compound  symmetry  case  method  total (electronic + ionic) dielectric constant  expt.
zinc-blende AlP  -  +0.5% biaxial strain in the (110) plane  PBEsol  11  unstrained AlP (zincblende, F-43m): static permittivity = 9.8
beta-Ge3N4  P63/m, hexagonal  +1.5% biaxial strain in the (0001) plane  PBEsol  10  Ge3N4 (phase not stated): static permittivity = 6.5 (film)
w-BN  P63mc, hexagonal  -  LDA  7  BN (cubic): static permittivity = 7.1 (polycrystal, 298 K, hot-pressed compact of crystallites, infrared reflectivity oscillator analysis)
wurtzite MgTe  P63mc  +3% biaxial strain in the (10-10) plane, other dimensions held  PBE  9  unstrained MgTe (β, wurtzite, P63mc): static permittivity = 6.1